Computed values

Task: estimate the r2SCAN+rVV10 result for amorphous titanium bismuth oxide (Bi/(Ti+Bi) = 0.31) (remark: a learned potential made the glass).
Answer: density (d) 5.755 g/cm^3, elastic modulus 91.1 GPa, avg. CN of cations 5.74, average bond length d_avg 2.073 Å and formation energy per atom (E_form) -2.79 eV/atom

Task: estimate the r2SCAN with HSE06's shift result for amorphous Te-Ge-Sb (28 at.% Ge and 20 at.% Sb, balance Te) (remark: a learned potential made the glass).
Answer: index of refraction (n) for 1550 nm light 5.069

Q: What does r2SCAN+rVV10 give for amorphous Te-Se-Sb (46 at.% Se and 5 at.% Sb, balance Te) (remark: a learned potential made the glass)?
A: The density (d) is 5.247 g/cm^3, the elastic modulus is 18.2 GPa, the mean coordination number is 2.25, the average bond length d_avg is 2.650 Å and the formation energy per atom (E_form) is 0.0767 eV/atom.

Task: estimate the r2SCAN+rVV10 result for amorphous GeTe (remark: a learned potential made the glass).
Answer: density (d) 5.531 g/cm^3, elastic modulus 29.5 GPa, mean coordination number 3.02 and formation energy per atom (E_form) 0.0656 eV/atom

Task: estimate the r2SCAN+rVV10 result for amorphous SiAlON (35.2 at.% Si, 1.9 at.% Al, 42.1 at.% O and 20.8 at.% N) (remark: a learned potential made the glass).
Answer: density (d) 2.557 g/cm^3, elastic modulus 122 GPa, avg. CN of cations 3.99, average bond length d_avg 1.677 Å and formation energy per atom (E_form) -2.23 eV/atom

Q: What does r2SCAN with HSE06's shift give for amorphous Se-Te-Sb-Ge (29 at.% Te, 25 at.% Sb and 11 at.% Ge, balance Se) (remark: a learned potential made the glass; this method failed a lab check: Tauc gap, between like materials)?
A: The computed Tauc gap is 1.08 eV.

Q: What does DFT (r2SCAN) give for amorphous Ti-Mo-Si-W (24 at.% Mo, 12 at.% Si and 6 at.% W, balance Ti) (remark: a learned potential made the glass)?
A: The density (d) is 6.662 g/cm^3, the mean coordination number is 12.4, the average bond length d_avg is 2.860 Å and the formation energy per atom (E_form) is -0.0823 eV/atom.

Q: What does r2SCAN+rVV10 give for amorphous Si0.337C0.663:H (5 at.% H, 2.462 g/cc) (remark: a learned potential made the glass)?
A: The elastic modulus is 207 GPa, the average bond length d_avg is 1.790 Å, the formation energy per atom (E_form) is 0.427 eV/atom and the hydrostatic pressure P is -0.98 GPa.